Compound	Space group	Theory	Electric field gradient Vzz at Co [×10²¹ V/m²]	Quadrupole asymmetry parameter for cobalt	Size of the Co NMR quadrupolar coupling CQ [MHz]	Frequency of the uppermost Co NQR line [MHz]	Electric field gradient Vzz at Cl [×10²¹ V/m²]	Quadrupole asymmetry parameter for chlorine
triclinic C24H26Cl2CoN4O16	P-1	r2SCAN+rVV10	-12.6	0.20	128	27.4	1.03	0.89